DFT results

crystal & space group & system & functional & density of electronic states g(E) within roughly 0.2 eV on either side of the Fermi level [states/eV per atom] \\
\hline
tetragonal V3CoNi2 & P4/mmm & (1 1 0)-oriented surface, 5.3 Å thick layer & r2SCAN & 1.266 \\